DFT results

| compound | space group | system | functional | remark | result |
|---|---|---|---|---|---|
| monoclinic hafnium dioxide | P2_1/c | Mg atom occupying a Hf lattice site (Mg_Hf), M_tot = 1 μ_B at q = -1, M_tot = 0 μ_B at q = -2 | HISS | one charge is never the lowest (negative U); such values missed their lab check | luminescence band width at 0 K for capture of an electron by the defect with charge -1 0.58 eV |
| reaction Al(CH3CH(CH3)O)(N(CH3)2)2* → Al(N(CH3)2)2* + CH3CH(CH3)O* on Al-terminated γ-TiAl(110) | - | - | r2SCAN+rVV10//rev-vdW-DF2 | this method puts whole depositions too far uphill; the slab's lower magnetic state isn't used | ΔrE for separately adsorbed species 0.12 eV |
| reaction of RhH(CO)4 vapor with 2 equiv of H2O2 gas yielding solid rhodium, 4 equiv of CO2 gas and 5/2 equiv of H2 gas | - | - | r2SCAN+rVV10//rev-vdW-DF2 | this method missed its lab check, putting depositions too far uphill | reaction energy (electronic) -7.79 eV; Gibbs free energy change at 200 °C for gaseous reactants and products each at 1 bar -9.73 eV; Gibbs free energy change at 300 °C for gaseous reactants and products each at 1 bar -10.06 eV; Gibbs free energy change at 400 °C for gaseous reactants and products each at 1 bar -10.39 eV |
| the reaction NiI* → Ni* + I* on Ni(111) | - | - | optB88-vdW//rev-vdW-DF2 | this method puts whole depositions too far uphill | ΔrE for separately adsorbed species 0.05 eV |
| BaNi2P2 (barium nickel phosphide) | I4/mmm | after r2SCAN structural relaxation | HSE06 | - | ρ₀λ product along a (constant mean free path approximation) 8.47 ×10⁻¹⁶ Ω m²; ρ₀λ product along c (constant mean free path approximation) 28.6 ×10⁻¹⁶ Ω m²; resistivity × mean free path (constant MFP, based on direction-averaged conductivity) 11.1 ×10⁻¹⁶ Ω m² |
| interstitial N2 in amorphous InGaZnO_x (In:Ga:Zn = 2:1:3) | - | EF = EC, N2 gas reference, site bordering a void, molecular N2 for q = 0, one N without metal bonds, the other with N–Zn bond length 2.48 Å | HISS | a learned potential made the glass; not checked against measurements; without dispersion; one site in one model | E_f (q = 0) 2.04 eV |
| Ru(10-10) slab, initially bare, with O surface coverage of 8.7 atoms per square nanometre | - | reaction H2O(g) → O(surface) + H2(g), simulation cell with a 0.92 nm² cross-section parallel to the surface | r2SCAN+rVV10 | this method missed its lab check; r2SCAN+rVV10's magnetism here may be an artefact | mean differential reaction energy over the range from zero to this coverage -0.33 eV |
| gas-phase dissociation SiEt3Cl⁺ → SiEt3⁺ + Cl | - | - | ωB97M-V//ωB97X-D3(BJ) | not checked against measurements | energy of dissociation at 0 K 1.96 eV |
| amorphous phase of In-Ga-Zn-O with 2:1:1 cation stoichiometry | - | In atom (bonded to 5 O; 2.59 Å from the defect) at interstitial H (charge +1; as a hydroxyl; nearest metals Ga at 2.5 Å, In at 2.6 Å, In at 2.6 Å, Zn at 2.8 Å and In at 2.9 Å) | LAK on r2SCAN geometries | such values missed their lab check, which had only other elements; a learned potential made the glass | ¹¹⁵In NQCC (C_Q) 142 MHz |
| bare α-Al2O3(0001) | - | band of the rock of CH3 bonded to N (the 2nd highest in wavenumber of 3 such; one mode per cell) at the reacting site after the step SiMe3(NMe2) → SiMe3* + NMe2*, 1.4 nm² cell | r2SCAN+rVV10 | not checked against measurements; the product may have lower forms | infrared band strength per cell for out-of-plane polarisation 4.0 km/mol |
| *SiBr3 → *SiBr2 + *Br on TaSi2(10-12) (Si-terminated) | - | - | rev-vdW-DF2 | - | stretched Br-Si bond length in the TS geometry (bond breaking) 3.13 Å; magnitude of the imaginary frequency at the transition state in the rigid-slab approximation 49 cm^-1; net QTAIM charge on the adsorbate in the transition state -0.65 e; zero-point energy correction to the forward activation energy -0.01 eV |
| Mo(110) with one threefold-site O atom per two top-layer Mo atoms (2×1 periodicity) | - | C atom (in C2H5S; bonded to 2 H, C and S) of reacted EtSH (split into C2H5S (on Mo) and H (on Mo)), surface coverage 0.89 nm⁻² | RPBE ΔSCF on r2SCAN+rVV10 geometries | not checked against measurements; other products may be lower | core-level C 1s binding-energy shift (relative to C bonded to 2 H, C and S in gaseous EtSH, after adding the adsorbate-free surface's work function) -1.93 eV |
| an O vacancy with added F near the interface of Al2O3 on Si(001) | - | 0.2 Å into the amorphous Al2O3 from interface 1, the upper (001) face of Si against Al2O3 | HISS | one site in one model; the same calculation in HSE06 missed its lab check | defect level (+1/-1) above EV of silicon 0.97 eV |
| amorphous phase of In-Ga-Zn-O with 5:1:3 cation stoichiometry | - | In atom (bonded to 6 O; 3.81 Å from the defect) at interstitial H (charge -1; as H on metal; nearest metals In at 2.0 Å, In at 2.0 Å, Zn at 2.4 Å, Zn at 2.8 Å and In at 3.6 Å) | r2SCAN | such values missed their lab check, which had only other elements; a learned potential made the glass; usually not the lowest form at this charge | ¹¹⁵In NQCC (C_Q) -133 MHz; EFG asymmetry parameter η 0.56 |
| amorphous phase of In-Ga-Zn-O with 1:1:2 cation stoichiometry | - | O vacancy (charge +1; the missing O was bonded to 2 In and 2 Zn; nearest metals Zn at 1.9 Å, In at 2.0 Å, In at 2.5 Å, Zn at 3.0 Å and Ga at 3.4 Å) | r2SCAN | not checked against measurements; a learned potential made the glass; this form is never the stable one in HSE06 | RMS field spread σB of the whole In, Ga and H EPR hyperfine pattern about its center of gravity 312.1 mT; residual In, Ga and H hyperfine-induced ESR width without the dominant nucleus (SD of the full spectrum about its centre) 19.8 mT; spin delocalization (participation ratio, fraction of the ~160-atom cell) 0.052 |
| H transfer from adsorbed cyclo[CH2CHCHCHCHCHCHCH] to the Si-terminated PtSi(011) surface (indexed with b < a < c) to form adsorbed cyclo[CCH2CHCHCHCHCHCH] | - | - | optB88-vdW//rev-vdW-DF2 | not checked against measurements | ΔrE for separately adsorbed species -0.32 eV |
| the gas-phase oxidative addition MoCp(CO)(NO) + SiH4 → MoH(SiH3)Cp(CO)(NO) | - | - | ωB97M-V//ωB97X-D3(BJ) (ωB97X-V for some structures) | this method missed its lab check on transition metals' reaction enthalpies; the bond is only partly broken in the product | enthalpy change of the reaction at 298 K -146.8 kJ/mol; Gibbs free energy of reaction at 100 °C and 1 bar -89.9 kJ/mol; Gibbs free energy of reaction at 200 °C and 1 bar -74.5 kJ/mol; Gibbs free energy of reaction at 300 °C and 1 bar -59.3 kJ/mol; Gibbs free energy of reaction at 400 °C and 1 bar -44.3 kJ/mol |
| diamond cubic Si | Fd-3m | interstitial Al, charge +2, spin 1/2, about Td symmetry, nucleus: Al with 10 Si at 2.48 to 2.77 Å, part of the defect and with the most spin | DD-PBE0 on HSE06 geometries | the isotropic part lacks core polarization | isotropic ²⁷Al HFCC 1263 MHz; axial part b of the aluminum-27 hyperfine interaction (A∥ = A_iso + 2b) 0.00 MHz |
| N dangling bond (backed by two Si) with added H near the interface of SiO2 on Si3N4 | - | 6.0 Å into the a-Si3N4 from interface 2 | HISS | one site in one model; shallow levels aren't counted; a lower structure may be missing | charge state stable throughout the band gap of amorphous Si3N4 0.00 e |
| gas-phase dissociation Mo(NtBu)(NH2)2 → Mo(NH2)2 + NtBu | - | - | PBE0-D3(BJ)//ωB97X-D3(BJ) | not checked against measurements; a ground state's spin is unsure | BDE at 0 K 4.20 eV |
| beta-Si3N4 | P63/m | vacancy of N, charge 0, spin 1/2, on the N site with 3 Si at a mean 1.73 Å, about Cs symmetry, nucleus: N with 3 Si at 1.73 Å, 1.73 Å from the atom with the most spin | PBEsol on HSE06 geometries | - | ¹⁴N Fermi contact hyperfine constant 27.5 MHz; b(¹⁴N) in A∥ = a + 2b 3.37 MHz; e²Qq/h (¹⁴N) -2.03 MHz; Voronoi spin population of the atom 0.073 electrons |
| HF* → F* + H* on Si-terminated Mo3Si(110) | - | - | r2SCAN+rVV10//rev-vdW-DF2 | not checked against measurements | ΔrE for separately adsorbed species -1.08 eV |
| amorphous fluorinated silicon oxide (SiOF) with 7 at.% fluorine (simulation cell Si36F8O68) | - | one He atom, energetically preferred site in one glass model, centered 2.91 Å from the nearest atom of the unperturbed network, closest approach He–O at 2.92 Å | r2SCAN on r2SCAN+rVV10 geometries | not checked against measurements; the glass is a bond-switching model | dissolution energy (referenced to the free gas, negative if favorable) 0.00 eV |
| gas-phase dissociative electron attachment e⁻ + HfCp(NH2)2 → Hf(NH2)2 + Cp⁻ | - | - | r2SCAN-D4//ωB97X-D3(BJ) | not checked against measurements; the spin-orbit correction may lower a closed shell slightly too much | thermochemical reaction threshold ΔE(0 K) 2.90 eV |